{"compound": "rhombohedral H3Lu3Se2Te", "space_group": "#155", "method": "DFT-HSE06", "formation energy referenced to the P-6m2 phases of LuTeH and LuSeH [meV/atom]": 25.66}